We ran PBEsol on HSE06 geometries on germanium-site osmium in rutile germanium dioxide (charge 0, spin 1, about D2h symmetry, nucleus: Ge with 6 O at 1.88 to 1.91 Å, 3.44 Å from the atom with the most spin, mean of 4 alike) and found that its ⁷³Ge quadrupolar coupling constant is 14.2 MHz and its N↑ − N↓ in the atom's Voronoi cell is 0.000 electrons.